Simulation summary

At the PBEsol level, Sr2AlNbO6 (Fm-3m) shows a volume of 12 Å³ per atom.

At the HSE06 level, Ca2GeF8 (C2/m) (in the Sr2GeF8 lattice) shows a calculated band gap E_g of 7.5 eV.

According to r2SCAN, Zr4GaSiC2 (P-6m2) (biaxial ε_∥ = -1.2%, (10-10) plane) has a volume of 16 Å³ per atom.

At the r2SCAN level, α-Bi2O3 (P21/c) (uniaxially strained by -1% along [100]) shows an orientationally averaged effective hole mass (harmonic average) of 1.175 m0, a strain energy per atom of 0.333 meV per atom and a uniaxial stress (tension positive) of -0.655 GPa.

According to r2SCAN, Nb3MoN2 (P3m1) has a DOS within ~0.2 eV of E_F of 0.512 states/eV per atom, a G_VRH of 103.2 GPa, a Hill Young's modulus E_H of 272.2 GPa, an elastic constant C11 of 396.9 GPa, an elastic constant C12 of 113.4 GPa and an elastic constant C13 of 209.7 GPa.

According to AM05, CdScPdNi (P-43m) has a DOS within ~0.4 eV of E_F of 0.574 states/eV per atom.

According to PBEsol, TmCuGe (P63mc) (uniaxially strained by -2.4% along [11-20]) has an average lateral strain of 1.097 %.

According to r2SCAN+D3(BJ), C6H5FN2 (P-1) has a density ρ of 1.472 g/cc, a mean nearest-neighbour distance of 1.124 Å, a unit-cell edge length a of 5.950 Å, a lattice constant b of 6.957 Å, a unit cell dimension c of 7.782 Å and a mean distance between the F site and its first-shell neighbors of 1.021 Å.

At the vdW-DF3-opt1 level, Nb2GeSe2 (R-3m) shows a DOS within ~0.2 eV of E_F of 0.550 states/eV per atom.

At the PBEsol level, AlGaNb2O8 (Cm) (+1% uniaxial strain along [001]) (remark: doubtful) shows an orientationally averaged effective hole mass (harmonic average) of 2.633 m0.

According to r2SCAN, Co4IrPtNi2Al8 (Fmm2) has a volume of 12 Å³ per atom.

At the r2SCAN+D3(BJ) level, HfSn2Te6 (C2/m) (uniaxially strained by -1.5% along [001]) (remark: doubtful) shows a DOS within ~0.2 eV of E_F of 0.433 states/eV per atom.

At the GLLB-SC level, LiAgB2S4 (I-4) shows an electron effective mass of 0.46 m0.

At the rev-vdW-DF2 level, PtSeS (P2/m) (P2/m configuration, 58% heteroatomic pairs) shows an enthalpy of formation of -0.4 eV atom⁻¹.

At the PBEsol+DMFT level, HgPbMn2Te4 (C2/m) shows a calculated band gap E_g of 0.0 eV.

According to r2SCAN, CuPt2IrAl4 (Cmmm) has a DOS within ~0.2 eV of E_F of 0.348 states/eV per atom.